With AM05, we obtain for SrHfNbVO8 in Cm (remark: doubtful: it includes the strain energy of another functional's geometry) a mixing energy relative to SrHfV₂O₈ and SrHfNb₂O₈ in the C2/m structure of 4.930 meV atom⁻¹.